Relaxed structures from a DFT study of CCCC(CF2)O adsorbed on Al/Cu-terminated η2-CuAl(001) (axes b < c < a)

They can include metastable forms and reference structures, such as a clean host or a free molecule. Learned potentials proposed many of the starting structures, and made any amorphous part.

A slab (Al60C5Cu55F2O), relaxed in rev-vdW-DF2 with the first 80 atoms held:
123
Lattice="11.861 0 0 -5.7262 10.3872 0 0 0 27.5" pbc="T T F"
Al 3.222 1.439 6
Cu 5.719 1.651 6.026
Al -0.295 3.516 6
Cu 2.202 3.728 6.026
Al 8.048 5.594 6
Cu -1.315 5.806 6.026
Al 4.531 7.671 6
Cu 7.028 7.883 6.026
Al 1.013 9.749 6
Cu 3.511 9.961 6.026
Al 8.217 1.863 6.053
Al 4.699 3.94 6.053
Al 1.182 6.018 6.053
Al -2.335 8.095 6.053
Al 6.008 10.173 6.053
Cu 1.074 1.818 7.314
Cu 9.417 3.895 7.314
Cu 5.9 5.973 7.314
Cu 2.382 8.05 7.314
Cu -1.135 10.128 7.314
Cu 10.333 1.429 7.399
Cu 6.815 3.507 7.399
Cu 3.298 5.584 7.399
Cu -0.219 7.662 7.399
Cu -3.737 9.739 7.399
Al 5.745 1.694 8.638
Al 2.228 3.772 8.638
Al -1.29 5.849 8.638
Al 7.054 7.926 8.638
Al 3.536 10.004 8.638
Al 2.954 0.985 8.86
Al -0.563 3.063 8.86
Al 7.78 5.14 8.86
Al 4.263 7.217 8.86
Al 0.745 9.295 8.86
Al 0.163 0.276 9.083
Al 8.507 2.353 9.083
Al 4.989 4.431 9.083
Al 1.472 6.508 9.083
Al -2.046 8.586 9.083
Cu 7.436 0.541 10.321
Cu 3.919 2.618 10.321
Cu 0.401 4.696 10.321
Cu -3.116 6.773 10.321
Cu 5.227 8.851 10.321
Cu 4.834 0.152 10.406
Cu 1.317 2.229 10.406
Cu -2.201 4.307 10.406
Cu 6.143 6.384 10.406
Cu 2.625 8.462 10.406
Al 9.552 0.107 11.668
Cu 0.189 0.319 11.694
Al 2.686 0.531 11.72
Al 6.035 2.185 11.668
Cu 8.532 2.397 11.694
Al -0.832 2.608 11.72
Al 2.517 4.262 11.668
Cu 5.015 4.474 11.694
Al 7.512 4.686 11.72
Al -1 6.34 11.668
Cu 1.497 6.551 11.694
Al 3.995 6.763 11.72
Al -4.518 8.417 11.668
Cu -2.02 8.629 11.694
Al 0.477 8.841 11.72
Cu 7.404 0.486 12.982
Cu 3.886 2.564 12.982
Cu 0.369 4.641 12.982
Cu -3.148 6.718 12.982
Cu 5.195 8.796 12.982
Cu 4.802 0.097 13.067
Cu 1.284 2.175 13.067
Cu -2.233 4.252 13.067
Cu 6.111 6.33 13.067
Cu 2.593 8.407 13.067
Al 0.214 0.362 14.305
Al 8.557 2.44 14.305
Al 5.04 4.517 14.305
Al 1.523 6.595 14.305
Al -1.995 8.672 14.305
Al 5.795 1.743 14.505
Al 2.246 3.853 14.514
Al 3.57 10.08 14.529
Al -1.233 5.884 14.568
Al 7.059 7.962 14.577
Al 2.984 1.038 14.716
Al -0.515 3.086 14.74
Al 7.775 5.172 14.723
Al 0.76 9.324 14.726
Al 4.282 7.28 14.785
Cu 6.71 3.337 16.026
Cu 3.211 5.451 16.036
Cu -2.89 7.171 16.042
Cu -3.751 9.627 16.015
Cu 10.242 1.3 16.081
Cu 4.115 2.971 16.084
Cu -0.337 7.541 16.083
Cu 7.711 0.982 16.189
Cu 0.627 5.162 16.218
Cu 5.486 9.283 16.176
Al 0.573 0.992 17.13
Al 8.904 3.147 17.125
Cu 3.023 1.123 17.234
Cu -0.514 3.255 17.238
Cu 7.711 5.326 17.176
Al 1.91 7.184 17.159
Cu 0.878 9.421 17.205
Al 5.489 1.24 17.251
Al 1.98 3.406 17.306
Al 5.171 4.759 17.302
Cu 4.504 7.29 17.326
Al 3.339 9.567 17.313
Al 7.049 8.017 17.542
Al -1.655 9.208 17.47
Al -1.555 5.581 17.553
C 6.001 6.119 18.394
C 7.055 6.519 19.071
O -1.839 8.601 19.154
C -3.909 7.496 19.332
C -2.534 7.524 19.471
C -1.73 6.278 19.578
F -0.487 6.481 20.139
F -2.356 5.295 20.319

A slab (Al60C5Cu55F2O), relaxed in rev-vdW-DF2 with the first 80 atoms held:
123
Lattice="11.861 0 0 -5.7262 10.3872 0 0 0 27.5" pbc="T T F"
Al 3.222 1.439 6
Cu 5.719 1.651 6.026
Al -0.295 3.516 6
Cu 2.202 3.728 6.026
Al 8.048 5.594 6
Cu -1.315 5.806 6.026
Al 4.531 7.671 6
Cu 7.028 7.883 6.026
Al 1.013 9.749 6
Cu 3.511 9.961 6.026
Al 8.217 1.863 6.053
Al 4.699 3.94 6.053
Al 1.182 6.018 6.053
Al -2.335 8.095 6.053
Al 6.008 10.173 6.053
Cu 1.074 1.818 7.314
Cu 9.417 3.895 7.314
Cu 5.9 5.973 7.314
Cu 2.382 8.05 7.314
Cu -1.135 10.128 7.314
Cu 10.333 1.429 7.399
Cu 6.815 3.507 7.399
Cu 3.298 5.584 7.399
Cu -0.219 7.662 7.399
Cu -3.737 9.739 7.399
Al 5.745 1.694 8.638
Al 2.228 3.772 8.638
Al -1.29 5.849 8.638
Al 7.054 7.926 8.638
Al 3.536 10.004 8.638
Al 2.954 0.985 8.86
Al -0.563 3.063 8.86
Al 7.78 5.14 8.86
Al 4.263 7.217 8.86
Al 0.745 9.295 8.86
Al 0.163 0.276 9.083
Al 8.507 2.353 9.083
Al 4.989 4.431 9.083
Al 1.472 6.508 9.083
Al -2.046 8.586 9.083
Cu 7.436 0.541 10.321
Cu 3.919 2.618 10.321
Cu 0.401 4.696 10.321
Cu -3.116 6.773 10.321
Cu 5.227 8.851 10.321
Cu 4.834 0.152 10.406
Cu 1.317 2.229 10.406
Cu -2.201 4.307 10.406
Cu 6.143 6.384 10.406
Cu 2.625 8.462 10.406
Al 9.552 0.107 11.668
Cu 0.189 0.319 11.694
Al 2.686 0.531 11.72
Al 6.035 2.185 11.668
Cu 8.532 2.397 11.694
Al -0.832 2.608 11.72
Al 2.517 4.262 11.668
Cu 5.015 4.474 11.694
Al 7.512 4.686 11.72
Al -1 6.34 11.668
Cu 1.497 6.551 11.694
Al 3.995 6.763 11.72
Al -4.518 8.417 11.668
Cu -2.02 8.629 11.694
Al 0.477 8.841 11.72
Cu 7.404 0.486 12.982
Cu 3.886 2.564 12.982
Cu 0.369 4.641 12.982
Cu -3.148 6.718 12.982
Cu 5.195 8.796 12.982
Cu 4.802 0.097 13.067
Cu 1.284 2.175 13.067
Cu -2.233 4.252 13.067
Cu 6.111 6.33 13.067
Cu 2.593 8.407 13.067
Al 0.214 0.362 14.305
Al 8.557 2.44 14.305
Al 5.04 4.517 14.305
Al 1.523 6.595 14.305
Al -1.995 8.672 14.305
Al 5.753 1.777 14.5
Al 7.097 8.006 14.525
Al 3.582 10.044 14.499
Al 2.295 3.807 14.555
Al 3.01 1.026 14.741
Al -0.543 3.076 14.72
Al -1.329 5.807 14.709
Al 4.281 7.252 14.726
Al 0.748 9.329 14.709
Al 7.781 5.207 14.786
Cu 10.208 1.25 16.013
Cu 6.711 3.364 16.028
Cu 0.654 5.065 16.006
Cu -0.253 7.523 16.004
Cu -3.825 9.633 16.04
Cu 7.603 0.863 16.05
Cu 3.195 5.46 16.075
Cu 4.12 3.106 16.243
Cu -2.818 7.199 16.204
Cu 5.512 9.285 16.186
Al 0.526 1.069 17.112
Cu -0.69 3.252 17.158
Al 5.449 5.109 17.16
Cu 4.426 7.34 17.203
Cu 0.774 9.412 17.232
Al 3.274 9.547 17.243
Cu 2.945 1.238 17.251
Al 5.47 1.325 17.274
Al 8.625 2.61 17.319
Cu 8.065 5.188 17.298
Al 6.893 7.478 17.312
Al -1.721 9.372 17.27
Al 1.876 7.128 17.378
Al 1.88 3.52 17.596
Al -1.339 7.032 18.271
C 9.501 3.948 18.355
C -1.281 4.517 18.769
O 1.611 4.291 19.224
C -0.46 5.53 19.207
C 0.921 5.408 19.386
C 1.723 6.644 19.428
F 2.95 6.485 20.028
F 1.079 7.683 20.092

A slab (Al60C5Cu55F2O), relaxed in rev-vdW-DF2 with the first 80 atoms held:
123
Lattice="11.861 0 0 -5.7262 10.3872 0 0 0 27.5" pbc="T T F"
Al 3.222 1.439 6
Cu 5.719 1.651 6.026
Al -0.295 3.516 6
Cu 2.202 3.728 6.026
Al 8.048 5.594 6
Cu -1.315 5.806 6.026
Al 4.531 7.671 6
Cu 7.028 7.883 6.026
Al 1.013 9.749 6
Cu 3.511 9.961 6.026
Al 8.217 1.863 6.053
Al 4.699 3.94 6.053
Al 1.182 6.018 6.053
Al -2.335 8.095 6.053
Al 6.008 10.173 6.053
Cu 1.074 1.818 7.314
Cu 9.417 3.895 7.314
Cu 5.9 5.973 7.314
Cu 2.382 8.05 7.314
Cu -1.135 10.128 7.314
Cu 10.333 1.429 7.399
Cu 6.815 3.507 7.399
Cu 3.298 5.584 7.399
Cu -0.219 7.662 7.399
Cu -3.737 9.739 7.399
Al 5.745 1.694 8.638
Al 2.228 3.772 8.638
Al -1.29 5.849 8.638
Al 7.054 7.926 8.638
Al 3.536 10.004 8.638
Al 2.954 0.985 8.86
Al -0.563 3.063 8.86
Al 7.78 5.14 8.86
Al 4.263 7.217 8.86
Al 0.745 9.295 8.86
Al 0.163 0.276 9.083
Al 8.507 2.353 9.083
Al 4.989 4.431 9.083
Al 1.472 6.508 9.083
Al -2.046 8.586 9.083
Cu 7.436 0.541 10.321
Cu 3.919 2.618 10.321
Cu 0.401 4.696 10.321
Cu -3.116 6.773 10.321
Cu 5.227 8.851 10.321
Cu 4.834 0.152 10.406
Cu 1.317 2.229 10.406
Cu -2.201 4.307 10.406
Cu 6.143 6.384 10.406
Cu 2.625 8.462 10.406
Al 9.552 0.107 11.668
Cu 0.189 0.319 11.694
Al 2.686 0.531 11.72
Al 6.035 2.185 11.668
Cu 8.532 2.397 11.694
Al -0.832 2.608 11.72
Al 2.517 4.262 11.668
Cu 5.015 4.474 11.694
Al 7.512 4.686 11.72
Al -1 6.34 11.668
Cu 1.497 6.551 11.694
Al 3.995 6.763 11.72
Al -4.518 8.417 11.668
Cu -2.02 8.629 11.694
Al 0.477 8.841 11.72
Cu 7.404 0.486 12.982
Cu 3.886 2.564 12.982
Cu 0.369 4.641 12.982
Cu -3.148 6.718 12.982
Cu 5.195 8.796 12.982
Cu 4.802 0.097 13.067
Cu 1.284 2.175 13.067
Cu -2.233 4.252 13.067
Cu 6.111 6.33 13.067
Cu 2.593 8.407 13.067
Al 0.214 0.362 14.305
Al 8.557 2.44 14.305
Al 5.04 4.517 14.305
Al 1.523 6.595 14.305
Al -1.995 8.672 14.305
Al 2.261 3.848 14.528
Al -1.24 5.898 14.505
Al 7.072 8.008 14.514
Al 5.75 1.728 14.58
Al 3.593 10.04 14.568
Al -0.548 3.092 14.726
Al 7.81 5.193 14.716
Al 4.311 7.241 14.74
Al 0.741 9.328 14.724
Al 2.973 1.048 14.784
Cu 7.661 0.939 16.042
Cu 6.802 3.394 16.014
Cu -0.325 7.492 16.026
Cu -3.825 9.607 16.036
Cu 10.215 1.309 16.083
Cu 3.207 5.454 16.081
Cu -2.921 7.126 16.083
Cu 4.176 3.05 16.175
Cu 0.676 5.137 16.188
Cu 5.453 9.317 16.218
Al 5.398 5.147 17.13
Al 1.87 7.302 17.124
Al 0.6 0.952 17.16
Cu -0.431 3.189 17.205
Cu 7.849 5.278 17.233
Cu 4.312 7.41 17.238
Cu 0.676 9.48 17.178
Cu 3.196 1.057 17.325
Al 2.03 3.334 17.312
Al -1.546 5.395 17.25
Al 6.806 7.562 17.306
Al -1.865 8.914 17.3
Al 5.74 1.796 17.549
Al 8.896 2.977 17.472
Al 3.271 9.736 17.553
C -1.031 10.273 18.392
C 5.751 0.284 19.066
O 8.717 2.367 19.156
C 6.645 1.265 19.329
C 8.019 1.291 19.47
C 8.822 0.044 19.578
F 10.064 0.246 20.141
F 2.468 9.447 20.317

A slab (Al60C5Cu55F2O), relaxed in rev-vdW-DF2 with the first 80 atoms held:
123
Lattice="11.861 0 0 -5.7262 10.3872 0 0 0 27.5" pbc="T T F"
Al 3.222 1.439 6
Cu 5.719 1.651 6.026
Al -0.295 3.516 6
Cu 2.202 3.728 6.026
Al 8.048 5.594 6
Cu -1.315 5.806 6.026
Al 4.531 7.671 6
Cu 7.028 7.883 6.026
Al 1.013 9.749 6
Cu 3.511 9.961 6.026
Al 8.217 1.863 6.053
Al 4.699 3.94 6.053
Al 1.182 6.018 6.053
Al -2.335 8.095 6.053
Al 6.008 10.173 6.053
Cu 1.074 1.818 7.314
Cu 9.417 3.895 7.314
Cu 5.9 5.973 7.314
Cu 2.382 8.05 7.314
Cu -1.135 10.128 7.314
Cu 10.333 1.429 7.399
Cu 6.815 3.507 7.399
Cu 3.298 5.584 7.399
Cu -0.219 7.662 7.399
Cu -3.737 9.739 7.399
Al 5.745 1.694 8.638
Al 2.228 3.772 8.638
Al -1.29 5.849 8.638
Al 7.054 7.926 8.638
Al 3.536 10.004 8.638
Al 2.954 0.985 8.86
Al -0.563 3.063 8.86
Al 7.78 5.14 8.86
Al 4.263 7.217 8.86
Al 0.745 9.295 8.86
Al 0.163 0.276 9.083
Al 8.507 2.353 9.083
Al 4.989 4.431 9.083
Al 1.472 6.508 9.083
Al -2.046 8.586 9.083
Cu 7.436 0.541 10.321
Cu 3.919 2.618 10.321
Cu 0.401 4.696 10.321
Cu -3.116 6.773 10.321
Cu 5.227 8.851 10.321
Cu 4.834 0.152 10.406
Cu 1.317 2.229 10.406
Cu -2.201 4.307 10.406
Cu 6.143 6.384 10.406
Cu 2.625 8.462 10.406
Al 9.552 0.107 11.668
Cu 0.189 0.319 11.694
Al 2.686 0.531 11.72
Al 6.035 2.185 11.668
Cu 8.532 2.397 11.694
Al -0.832 2.608 11.72
Al 2.517 4.262 11.668
Cu 5.015 4.474 11.694
Al 7.512 4.686 11.72
Al -1 6.34 11.668
Cu 1.497 6.551 11.694
Al 3.995 6.763 11.72
Al -4.518 8.417 11.668
Cu -2.02 8.629 11.694
Al 0.477 8.841 11.72
Cu 7.404 0.486 12.982
Cu 3.886 2.564 12.982
Cu 0.369 4.641 12.982
Cu -3.148 6.718 12.982
Cu 5.195 8.796 12.982
Cu 4.802 0.097 13.067
Cu 1.284 2.175 13.067
Cu -2.233 4.252 13.067
Cu 6.111 6.33 13.067
Cu 2.593 8.407 13.067
Al 0.214 0.362 14.305
Al 8.557 2.44 14.305
Al 5.04 4.517 14.305
Al 1.523 6.595 14.305
Al -1.995 8.672 14.305
Al 5.788 1.763 14.506
Al 2.291 3.819 14.533
Al 7.066 8.006 14.505
Al 3.583 10.07 14.533
Al -1.28 5.856 14.58
Al 2.991 1.008 14.707
Al 7.754 5.17 14.713
Al 4.28 7.264 14.731
Al -0.533 3.083 14.808
Al 0.779 9.369 14.789
Cu 0.64 5.028 15.986
Cu -2.923 7.144 15.996
Cu -0.274 7.506 15.967
Cu 10.247 1.281 16.098
Cu 4.181 3.036 16.132
Cu 6.731 3.338 16.06
Cu 3.168 5.484 16.054
Cu -3.817 9.582 16.055
Cu 7.681 0.921 16.204
Cu 5.501 9.291 16.175
Al 0.62 1.041 17.108
Al 8.919 3.061 17.143
Al 5.365 5.108 17.122
Cu 3.069 1.102 17.199
Cu 7.832 5.28 17.216
Cu 4.405 7.359 17.225
Al 5.494 1.247 17.27
Al 6.87 7.534 17.291
Al -1.763 9.214 17.328
Al 3.337 9.581 17.32
Cu -0.49 3.247 17.389
Cu 0.901 9.361 17.387
Al 2.143 3.406 17.471
Al -1.616 5.524 17.506
Al 2.014 7.083 17.743
C -0.425 8.012 18.053
C -0.347 6.712 18.539
C 0.853 6.092 18.984
O 2.146 4.115 19.12
C 0.968 4.741 19.274
C -0.181 3.8 19.392
F -1.296 4.373 19.994
F 0.108 2.68 20.139

A slab (Al60C5Cu55F2O), relaxed in rev-vdW-DF2 with the first 80 atoms held:
123
Lattice="11.861 0 0 -5.7262 10.3872 0 0 0 27.5" pbc="T T F"
Al 3.222 1.439 6
Cu 5.719 1.651 6.026
Al -0.295 3.516 6
Cu 2.202 3.728 6.026
Al 8.048 5.594 6
Cu -1.315 5.806 6.026
Al 4.531 7.671 6
Cu 7.028 7.883 6.026
Al 1.013 9.749 6
Cu 3.511 9.961 6.026
Al 8.217 1.863 6.053
Al 4.699 3.94 6.053
Al 1.182 6.018 6.053
Al -2.335 8.095 6.053
Al 6.008 10.173 6.053
Cu 1.074 1.818 7.314
Cu 9.417 3.895 7.314
Cu 5.9 5.973 7.314
Cu 2.382 8.05 7.314
Cu -1.135 10.128 7.314
Cu 10.333 1.429 7.399
Cu 6.815 3.507 7.399
Cu 3.298 5.584 7.399
Cu -0.219 7.662 7.399
Cu -3.737 9.739 7.399
Al 5.745 1.694 8.638
Al 2.228 3.772 8.638
Al -1.29 5.849 8.638
Al 7.054 7.926 8.638
Al 3.536 10.004 8.638
Al 2.954 0.985 8.86
Al -0.563 3.063 8.86
Al 7.78 5.14 8.86
Al 4.263 7.217 8.86
Al 0.745 9.295 8.86
Al 0.163 0.276 9.083
Al 8.507 2.353 9.083
Al 4.989 4.431 9.083
Al 1.472 6.508 9.083
Al -2.046 8.586 9.083
Cu 7.436 0.541 10.321
Cu 3.919 2.618 10.321
Cu 0.401 4.696 10.321
Cu -3.116 6.773 10.321
Cu 5.227 8.851 10.321
Cu 4.834 0.152 10.406
Cu 1.317 2.229 10.406
Cu -2.201 4.307 10.406
Cu 6.143 6.384 10.406
Cu 2.625 8.462 10.406
Al 9.552 0.107 11.668
Cu 0.189 0.319 11.694
Al 2.686 0.531 11.72
Al 6.035 2.185 11.668
Cu 8.532 2.397 11.694
Al -0.832 2.608 11.72
Al 2.517 4.262 11.668
Cu 5.015 4.474 11.694
Al 7.512 4.686 11.72
Al -1 6.34 11.668
Cu 1.497 6.551 11.694
Al 3.995 6.763 11.72
Al -4.518 8.417 11.668
Cu -2.02 8.629 11.694
Al 0.477 8.841 11.72
Cu 7.404 0.486 12.982
Cu 3.886 2.564 12.982
Cu 0.369 4.641 12.982
Cu -3.148 6.718 12.982
Cu 5.195 8.796 12.982
Cu 4.802 0.097 13.067
Cu 1.284 2.175 13.067
Cu -2.233 4.252 13.067
Cu 6.111 6.33 13.067
Cu 2.593 8.407 13.067
Al 0.214 0.362 14.305
Al 8.557 2.44 14.305
Al 5.04 4.517 14.305
Al 1.523 6.595 14.305
Al -1.995 8.672 14.305
Al 5.786 1.754 14.525
Al 2.272 3.835 14.525
Al -1.237 5.928 14.507
Al 7.088 7.969 14.549
Al 3.56 10.039 14.593
Al 2.961 1.001 14.661
Al 7.829 5.152 14.716
Al 0.731 9.341 14.749
Al -0.548 3.095 14.754
Al 4.28 7.266 14.785
Cu 5.489 9.225 16.045
Cu -3.827 9.612 15.994
Cu 10.327 1.22 16.127
Cu 6.754 3.338 16.052
Cu 0.643 5.118 16.13
Cu 3.204 5.442 16.082
Cu -2.874 7.169 16.09
Cu -0.388 7.547 16.107
Cu 7.696 0.936 16.185
Cu 4.212 3.087 16.173
Cu 3.066 1.148 17.063
Al 8.958 2.985 17.128
Al 5.444 5.156 17.123
Al 1.843 7.239 17.086
Cu 7.92 5.202 17.201
Al 5.49 1.246 17.265
Cu -0.441 3.169 17.251
Al 1.986 3.35 17.254
Al -1.51 5.446 17.279
Cu 4.34 7.357 17.301
Cu 0.73 9.419 17.268
Al 6.977 7.448 17.472
Al -1.841 9.181 17.533
Al 3.197 9.671 17.522
Al 0.615 0.848 17.551
C 4.39 8.874 18.808
O -2.679 9.196 19.142
C 6.937 8.395 19.204
C 5.592 8.676 19.166
C -3.96 9.369 19.416
C 1.281 0.393 19.561
F 2.285 1.268 19.946
F 0.274 0.529 20.492
